formula  symmetry  case  theory  calculated lowest direct bandgap [eV]
Rb2AsOF5  I4mm  +1% biaxial strain in the (110) plane, other dimensions held  vdW-DF2  2.376
Sc2InN3  P-3m1  biaxial ε∥ = -2.4%, (0001) plane  LDA  1.779
NaCl-type radium selenide  -  -  HISS+SOC  3.123
YWN3  R3c  [11-20] axis strained uniaxially by -1%  DD-PBE0+SOC  2.052